Simulation summary

With r2SCAN, we obtain for an O atom (bonded to 3 Ga; 2.38 Å from the defect) at an O vacancy holding two H (charge +2; as one H on metal and a hydroxyl; the missing O was bonded to 3 Ga; nearest metals Ga at 1.8 Å, Ga at 2.3 Å, Ga at 2.7 Å, Ga at 3.0 Å and Ga at 3.0 Å) in amorphous InGaO_x (In/Ga = 1/2) (remark: not checked against measurements; a learned potential made the glass; without the cell's charged background, about 0.2 eV higher per unit of positive charge; with the core hole its sign may differ) an initial-state O 1s binding energy relative to the average for oxygen in the defect-free film of 0.59 eV and a ΔEB(O 1s, initial state) with respect to the same site in the defect-free cell of 0.36 eV.
With HSE06 ΔSCF on r²SCAN geometries, we obtain for the C–H complex (C(O)–H(i)) in monoclinic ZrO2 in P21/c, no. 14 (charge +3, on the O site with 3 Zr at 2.05 to 2.16 Å, atom: C with 1 H at 1.09 Å, 2 O at 1.44 to 1.46 Å and 3 Zr at 2.24 to 2.77 Å, part of the defect) (remark: such values missed their lab check) a C 1s core-level binding energy shift relative to interstitial C in charge state +4 of -5.60 eV.
With ωB97M-V/SMD//B3LYP-D4, we obtain for the intermediate in the aqueous cleavage of the Si-B bond of SiH2(OH)-BH3⁻ (a cluster model of boron-doped silicon) by NH2O⁻ (3 further explicit waters, etchant at 1 mol/L, direct path with no adduct; at this point: with the bond whole) (remark: continuum solvation is poor at so high a charge) a WBI(Si–B_leaving) of 0.24, an IAO charge on the central Si atom of 1.23 e and a net atomic charge of the leaving B from IAO population analysis of -0.34 e.
With rev-vdW-DF2, we obtain for solid FeNi2(acac)3(hfac)4 (molecular crystal, space group P21, 2 formula units per primitive cell, an ordered model of a disordered crystal) (remark: this method missed its lab check on differences between like compounds; this functional's sublimation energies depend on the pseudopotentials) an electronic sublimation energy (no vibrational corrections) of 187.0 kJ mol⁻¹, an enthalpy of sublimation at 298 K, estimated as the static sublimation energy minus 2RT of 182.0 kJ mol⁻¹, an energy cost of breaking up the lattice into free molecules without geometry relaxation of 203.4 kJ mol⁻¹ and a negative of the intramolecular strain energy in the crystal of -16.4 kJ mol⁻¹.
Calculations on the antipolar Pbca phase of ZrO2 with Zn substituted on 3.12% of the cation sites and 1.56% of the O sites vacant for charge compensation (Zr31ZnO63 SQS supercell, one configuration, matched to the polar phase's (001) plane at +2% biaxial strain, own lowest-energy orientation) with HSE06 on r²SCAN+rVV10 geometries (remark: not checked against measurements) yield a computed Eg (counting any defect levels) of 5.1 eV.
With rev-vdW-DF2, we obtain for the reaction AlCpI2* → AlI2* + (Cp)* on Al-terminated Ni2Al3(10-11) (remark: this method missed its lab check) a transition-state level on the energy profile, with the gas-phase reactant as zero of -2.27 eV.
With r²SCAN+rVV10, we obtain for a neutral N atom on Si's site in H-passivated 4H-SiC(11-20) (lateral cell area of 1.07 nm²) (remark: this method missed its lab check; the dopant has lost some of that site's bonds) a segregation energy from the fifth atomic layer to the top atomic layer, with that site's H gone to the gas as ½ H2 (negative if favourable) of -2.96 eV.
With r²SCAN on r²SCAN+rVV10 geometries, we obtain for a W atom (in C4O4W; bonded to 4 C, and to 2 W of the surface) of the adsorbed product of the step W(CO)5* → W(CO)4* + CO* (earlier: W(CO)6 dissociates at its bond to CO) on bare W(110) surface (at a coverage of 0.88/nm²) (remark: the product may have lower forms) a Bader charge on W in the ground state of 1.24 e, a q_Bader(W) with the core hole (hole charge included) of 0.79 e and a Bader electrons gained by the adsorbate upon core-hole creation (overestimates the charge transfer) of 1.12.
Calculations on the reaction H2O2* → OOH* + H* on Ir(111) precovered with 1.9 (Cp) per nm² (1.61 nm² cell) with harmonic transition-state theory on RPBE//rev-vdW-DF2 (remark: an adsorbed state may be short-lived; the layer has a lower arrangement that the search missed) yield a log10 of the backward rate constant in site⁻¹ s⁻¹ at 300 °C and unit coverages of 7.9.
With HSE06 on r²SCAN geometries, we obtain for interstitial Ir in amorphous MgAl2O4 (defect charge 0, ensemble average over cells) (remark: not checked against measurements; a learned potential made the glass; a lower path may be missing) an Em for migration 10 Å away from the lowest-energy site of 2.53 eV.
Calculations on Nb_2 on F-terminated TiN(111), F filling every site of the next N layer (lowest-energy configuration found, surface reaction allowed) with PBEsol (remark: the same calculation in r2SCAN+rVV10 missed its lab check; it reacts with the surface, and a lower structure may well be missing; an idealized termination) yield a binding energy per atom relative to isolated adatoms (positive = bound) of 1.45 eV and an energy per metal atom referenced to the bulk phase of the metal of 3.00 eV.
Calculations on vacancy-mediated Ga diffusion in VN in P-6m2, no. 187 (substituting for N, as a complex with a vacant N site) with PBEsol on r²SCAN geometries (remark: not checked against measurements; a structure wasn't relaxed in its final electronic state) yield an Eb(solute–vacancy), with Eb > 0 for attraction of 0.45 eV.